Calculated properties

- α-cristobalite SiO2(101) slab with 4.9 single Si–OH groups per square nanometer of surface, reaction O-Si(OMe)3* + H2O → O-Si(OH)(OMe)2* + MeOH (co-reactant's ligand exchange; following O-H* + Si(OMe)4 → O-Si(OMe)3* + MeOH; the grafted Si is bonded to one O of the surface), lateral cell size 1.63 nm²: HSE06-D3(BJ)//r2SCAN+rVV10 with a ωB97M-V cluster correction (remark: r2SCAN+rVV10 missed its lab check on barriers; a higher saddle may lie on the way) activation energy from the adsorbed state 1.42 eV, transition-state energy relative to the separated reactants 0.67 eV, backward activation energy from the adsorbed product complex 1.09 eV